Calculated properties

[HSE06 hybrid DFT] Ca4N2ClI (space group R-3m, rhombohedral), (11-20) surface, 5.5 Å slab: E_surf = 0.85 J/m^2
[DFT-LDA] Nb4TiC4 (space group I4/m, tetragonal), (0 0 1) surface, 4.4 Å slab (remark: doubtful): work function = 3.76 eV
[GGA-PBEsol] AgMgBa, (001) film, thickness ≈ 9 Å, indices referred to the ordered cell, Eu substituted for the outermost Ba: avg. NN distance rNN = 2.938 Å, thickness t measured between outermost atomic centres = 7.510 Å, dNN between a substituted site and the rest of the film = 3.158 Å
[vdW-DF-C09] AlInPSb (space group Pmm2, orthorhombic), P_In⁰ defect (site 2 of 3), 24-atom supercell: M_tot per cell = 0.001 μB, maximum site-projected spin moment = 0.000 μB
[OFR2] NiCoSc10 (space group P-1, triclinic) (remark: doubtful: it includes the strain energy of another functional's geometry): enthalpy of formation = -0.11 eV atom⁻¹
[TM] Bi2Pt3Se2 (space group I213, cubic), Pb_Pt defect, sublattice concentration 1/12: DOS near EF (about ±0.4 eV) = 0.327 states/eV per atom
[BLYP] FeSrO6I (space group P312, trigonal), (11-20) surface, 7.8 Å slab (remark: not the ground state): E_vac − E_VBM = 5.42 eV
[MACE-MPA-0 (machine-learned potential)] MoRb2KSe4 (space group I-42m, tetragonal) (remark: doubtful: the cell and its end members may not have kept one structure): mixing enthalpy with respect to I-43m K3MoSe4 and I-43m Rb3MoSe4 = -0.627 meV per atom
[r2SCAN+rVV10] rhombohedral AlLaO3, Hf_Al defect, sublattice concentration 1/8: substitution energy = 1.99 eV
[HSE06 hybrid DFT] Ga4As3Sb (space group I-42m), neutral Ga vacancy, 40-atom cell, from the pure elements (remark: doubtful: it includes the strain energy of another functional's geometry): defect formation enthalpy ΔHf = 3.65 eV
[r2SCAN meta-GGA] GaV2C MAX phase, Fe_V defect, Fe doping level: 25%: DOS near EF (about ±0.4 eV) = 0.481 states/eV per atom, spin polarisation in the vicinity of the Fermi level = -24.75 %, M_tot per cell = 1.838 μB, maximum site-projected spin moment = 1.949 μB
[HSE06 hybrid DFT] Al2Zn3Ag3 (space group C2/m, monoclinic), (0 1 0) surface, 11.4 Å slab: calculated band-gap energy = 0.00 eV
[r2SCAN+SOC] TiHf4CN4 (space group I4/m, tetragonal), C_N⁰ defect, 30-atom supercell: DOS near EF (about ±0.4 eV) = 0.288 states/eV per atom
[N12] W2La3N6 (space group I4/mmm, tetragonal), (1 0 1) surface, 11.7 Å slab (remark: doubtful: it includes the strain energy of another functional's geometry): E_surf = 1.22 J/m^2
[DSH] BaLu2O4 (space group I41/amd): calculated largest spacing between adjacent energy levels near the Fermi level = 5.916 eV, calculated electronic gap between occupied and empty levels = 5.916 eV
[r2SCAN meta-GGA] TiAgAl3 (space group R3m), neutral Al interstitial, 35-atom cell: greatest distance moved by any host atom = 0.839 Å
[PBEsol+DMFT] MnAu12Ag3 (space group P4/mmm): maximum long-time d-shell magnetic moment in the paramagnetic phase = 3.831 μB, largest instantaneous d-electron local moment = 3.906 μB
[HSEsol] Zn5Y2Si (space group P21/m, monoclinic), Cu_Zn defect (3-fold site), sublattice concentration 1/20: DOS near EF (about ±0.4 eV) = 0.306 states/eV per atom
[GGA-PBEsol] Rb2CuAuCl6 (space group I4/mmm), (100) surface, 3.5 Å film: electron affinity = 5.11 eV
[GGA-PBEsol] L12 Pd3Fe (space group Pm-3m, cubic), As_Fe defect, sublattice concentration 1/8: DOS near EF (about ±0.4 eV) = 0.998 states/eV per atom, spin polarisation in the vicinity of the Fermi level = -46.20 %, M_tot per cell = 29.79 μB, maximum site-projected spin moment = 3.322 μB
[r2SCAN meta-GGA] Sn2FeSr2BaO9 (space group P-3m1, trigonal): ρ = 6.398 g/cm3, avg. NN distance rNN = 2.137 Å, a-axis lattice constant = 5.676 Å, length of lattice vector c = 6.975 Å, mean Sr–neighbor distance (12 nearest neighbors) = 2.830 Å, mean Ba–neighbor distance (12 nearest neighbors) = 2.866 Å
[r2SCAN meta-GGA] ilmenite TiNiO3 (space group R-3, rhombohedral), La_Ti defect, sublattice concentration 1/8 (remark: not the ground state): a-axis lattice constant = 5.112 Å, length of lattice vector c = 13.63 Å, average nearest-neighbor distance at the 6-coordinate dopant site = 2.431 Å, relative change in volume per atom = 2.800 %
[GGA-PBEsol] Ti3Mo2 (space group R-3m): V/N = 15.7 Å³ per atom
[GGA-PBEsol] Sr2SnO4 (space group Cmce), Hf substituting for Sn, 1 in 4: substitution energy = -5.38 eV
[HSE06 hybrid DFT] ZnAu8Hf2 (space group Immm, orthorhombic), (0 0 1) surface, 19.0 Å slab: calculated band-gap energy = 0.00 eV
[r2SCAN meta-GGA] ZnCu5Mg4 (space group P4/mmm, tetragonal), (1 1 0) surface, 6.5 Å slab: avg. NN distance rNN = 2.596 Å, film thickness measured between the outermost atomic centers = 4.672 Å, minimum nearest-neighbour distance = 2.460 Å
[GGA-PBEsol] SnGaAg4Sb2 (space group Pmm2, orthorhombic): a-axis lattice constant = 4.283 Å, b-axis lattice constant = 4.258 Å, length of lattice vector c = 8.910 Å, ρ = 8.824 g/cm3, avg. NN distance rNN = 2.951 Å, mean Ga–neighbor distance (12 nearest neighbors) = 3.122 Å
[mBEEF] CuLuAs2 (space group P4/nmm, tetragonal), (1 0 0) surface, 7.6 Å slab: DOS near EF (about ±0.2 eV) = 0.138 states/eV per atom
[PET-OMAD-S (machine-learned potential)] InGa5Al2P8 (space group Pm), neutral Al-on-Ga antisite (site 1 of 5), 32-atom cell, from the pure elements: defect formation enthalpy ΔHf = -0.34 eV
[r2SCAN meta-GGA] GaPt3, (101) film, thickness of about 9 Å, with substitution of the outermost Pt by Co: work function = 4.85 eV
[r2SCAN meta-GGA] PbCoLaGeSi (space group Imm2, orthorhombic): DOS near EF (about ±0.4 eV) = 0.393 states/eV per atom, Hill-averaged shear modulus GH = 45.26 GPa, isotropic Young's modulus in the Voigt–Reuss–Hill (VRH) scheme = 115.6 GPa, mixing enthalpy with respect to I4mm LaCoGe2Si and I4mm LaCoPb2Si = 45.6 meV per atom, Hill-averaged Poisson ratio = 0.277, longitudinal acoustic velocity (polycrystalline average) = 4.242 km s⁻¹
[HSE06 hybrid DFT] TiSc4O4Se4 (space group C2/m, monoclinic), (0 0 1) surface, 16.2 Å slab: work function = 5.18 eV